DFT results

formula, symmetry, method, relative energy vs. the P-62m ordering with 50% heteroatomic pairs [meV atom⁻¹]
Cr2MoN3 (chromium molybdenum nitride), P-62c, DFT (PBE), -9.758